DFT results

Hf3S2Se2Te2 (P3m1) (+1.8% shear strain between [1-100] and [0001]) was studied in rev-vdW-DF2, where its density of states N(E) averaged over approximately E_F ± 0.2 eV equals 0.244 states/eV per atom, its elastic strain energy equals 0.281 meV atom⁻¹ and its σ_shear equals 0.193 GPa.
Within MS-B86bl, tetragonal Hf3Si2 (P4/mbm, no. 127) is found to have a density of states N(E) averaged over approximately E_F ± 0.2 eV of 0.700 states/eV per atom.
Within DFT-HSE06, inverse perovskite Sc3InN (external pressure of 4.5 GPa) is found to have a density of states N(E) averaged over approximately E_F ± 0.2 eV of 0.362 states/eV per atom.
WCo7 (I4/mmm) was studied in LDA+SOC, where its density of states N(E) averaged over approximately E_F ± 0.2 eV equals 1.333 states/eV per atom, its highest spin moment of any atom equals 1.422 μ_B and its magnitude of the largest atomic orbital magnetic moment equals 0.066 μ_B.
trigonal Ru6PtNi2 (P-3m1, no. 164) was studied in PBEsol+SOC, where its density of states N(E) averaged over approximately E_F ± 0.2 eV equals 1.272 states/eV per atom.
Within r2SCAN+SOC, orthorhombic Mo2NiPt (Pmm2, no. 25) is found to have a density of states N(E) averaged over approximately E_F ± 0.2 eV of 0.769 states/eV per atom and a Fermi-surface average of v_F of 3.372 10⁵ m/s.
monoclinic CrMn3P4 (Pm, no. 6) was studied in DFT-PBEsol, where its density of states N(E) averaged over approximately E_F ± 0.2 eV equals 0.787 states/eV per atom, its near-E_F spin polarization equals -1.23 % and its highest spin moment of any atom equals 1.155 μ_B.
Within mBEEF, trigonal Mn2Rh3Sb (P-3m1, no. 164) ((0001) biaxial strain, ε = -1.5%) is found to have a density of states N(E) averaged over approximately E_F ± 0.2 eV of 0.292 states/eV per atom, a near-E_F spin polarization of 52.03 % and a highest spin moment of any atom of 4.012 μ_B.